Within PET-OMat-S+D3(BJ) (machine-learned potential), ZnCu$_{2}$ICl$_{3}$ (Cm) is found to have a formation energy referenced to the P$\bar{4}$2m phases of Cu$_{2}$ZnI$_{4}$ and Cu$_{2}$ZnCl$_{4}$ of 8.729 meV per atom.